Computed values

WTiO4 (#14) by LAK (remark: doubtful: it includes the strain energy of another functional's geometry) => formation energy per atom -2.67 eV/atom
ZnCuO2 (#99) by LDA (remark: doubtful: it includes the strain energy of another functional's geometry) => formation energy per atom -0.87 eV/atom
MgSnO2 (P4/nmm) by LDA (remark: doubtful: it includes the strain energy of another functional's geometry) => formation energy per atom -1.82 eV/atom
ZrWSi (P-62m) by MACE-MPA-0 (machine-learned potential) => formation energy per atom -0.60 eV/atom
MoSnS3Se (#156) by LDA (remark: doubtful: it includes the strain energy of another functional's geometry) => formation energy per atom -0.49 eV/atom
NaFeS2O8 (C2/m) by GGA-PBE (remark: doubtful: it includes the strain energy of another functional's geometry) => formation energy per atom -1.41 eV/atom
ordered Ti0.5Zr0.5N (#187) by GGA-PBE => formation energy per atom -1.66 eV/atom
In6PSb5 (#115) by GGA-PBE => formation energy per atom -0.12 eV/atom
2H-carborundum, starting from the wurtzite structure by GGA-PBEsol => formation energy per atom -0.25 eV/atom [experimental value: SiC (phase not stated): formation enthalpy -65.3 kJ/mol (298 K, marked uncertain)]
Cd2Hg2ZnTe5 (Imm2) by PBE+D3 => formation energy per atom -0.28 eV/atom
zinc metasilicate (#155) by GGA-PBE => formation energy per atom -1.99 eV/atom [experimental value: ZnSiO3 (phase not stated): formation enthalpy -1260 kJ/mol, or -2.612 eV/atom (298 K)]
Hf3Sn3N8 (#166) by GGA-PBE (remark: doubtful: it includes the strain energy of another functional's geometry) => formation energy per atom -0.73 eV/atom